Computed values

* Ba4Ca2GeSnTe8 (#12), +1.5% shear strain between [001] and [010]: HSE06 hybrid DFT computed smallest direct gap 2.176 eV